DFT results

DFT (r2SCAN) gives the (101̄) facet of V₂Se₃ [No. 11] (outermost layer Se, subsurface Se and VSe) a surface energy per unit area of 0.23 J m⁻².

hybrid DFT (HSE06) gives the (112) facet of AgIn₃As₂S₂ [No. 115] (outermost layer S (out of AsS), subsurface In, As (out of AsS) and AgIn, from the bulk band edges) an ionization potential of 6.00 eV.